Calculated properties

Calculations on a neutral missing oxygen atom (next to 2 Re) in ReTcO6 (#123) (32-atom host supercell, chemical potentials taken from the elemental phases) with DFT-PBEsol yield a defect formation energy of 3.62 eV.
With PET-OMat-S (machine-learned potential), we obtain for neutral tin on the silicon site (next to 1 Si and 3 Sn) in ordered Sn0.375Si0.625 (#215) (tin-rich, 32 atoms/cell) a defect formation energy of 0.36 eV.
With TPSS, we obtain for neutral germanium on the rhodium site in B20 rhodium germanide (rhodium-rich, 32 atoms/cell) (remark: doubtful: it includes the strain energy of another functional's geometry) a defect formation energy of 3.88 eV.
With DFT-PBE, we obtain for a neutral missing nitrogen atom (site 2 of 3) in ordered Sc0.8In0.2N (#166) (30-atom host supercell, chemical potentials taken from the elemental phases) (remark: doubtful: it includes the strain energy of another functional's geometry) a defect formation energy of 3.38 eV.
Calculations on a neutral missing silicon atom (next to 3 Ge and 1 Si) in ordered Ge0.25Si0.75 (#156) (Si-rich chemical potentials, 36 atoms per supercell, biaxial ε∥ = -1.5% in (0001)) with DFT (LDA) (remark: doubtful: it includes the strain energy of another functional's geometry) yield a defect formation energy of 2.78 eV.
Calculations on neutral sulfur on the bismuth site (next to 3 S) in Bi3Te2S (#164) (36-atom host supercell, chemical potentials taken from the elemental phases) with SevenNet-0+D3(BJ) (machine-learned potential) yield a defect formation energy of 1.24 eV.
With SevenNet-l3i5 (machine-learned potential), we obtain for a neutral missing phosphorus atom in AlPS2Se2 (#81) (24-atom host supercell, chemical potentials taken from the elemental phases) (remark: doubtful: it includes the strain energy of another functional's geometry) a defect formation energy of 2.61 eV.
With PET-OMat-S (machine-learned potential), we obtain for a neutral missing hafnium atom in HfZr2S6 (#164) (36-atom host supercell, chemical potentials taken from the elemental phases) a defect formation energy of 2.80 eV.
With DFT-PBE, we obtain for a neutral missing indium atom (next to 1 C and 3 O) in In2CO (#160) (28-atom host supercell, chemical potentials taken from the elemental phases) a defect formation energy of 1.48 eV.
Calculations on a neutral Al-on-Ga antisite (site 3 of 3) in Ga3Al2Sb5 (Cm) (30-atom cell, from the pure elements) with PET-OMat-S (machine-learned potential) yield a defect formation energy of -0.01 eV.
With DFT-PBE, we obtain for a neutral missing rhodium atom in LaLuRh6B4 (#191) (36-atom host supercell, chemical potentials taken from the elemental phases) a defect formation energy of 2.72 eV.
With rSCAN, we obtain for a neutral fluorine interstitial in cotunnite-type calcium hydride (#62) (calcium-rich, 24 atoms/cell) (remark: doubtful: it includes the strain energy of another functional's geometry) a defect formation energy of -3.47 eV.